Calculated properties

| crystal | case | method | bond length d_Si–O in the product for the bond formed in the reaction [Å] | bond length d_O–H in the product for the bond formed in the reaction [Å] |
|---|---|---|---|---|
| α-cristobalite SiO₂(101) surface with 4.9 single silanols/nm² | etch step (*O)3Si(NH2) + H2O(g) → (*O)2Si(NH2)(OH) + *OH (H2O breaking the Si-O back bond), cell area 1.63 nm² | r2SCAN+rVV10 | 1.61 | 0.97 |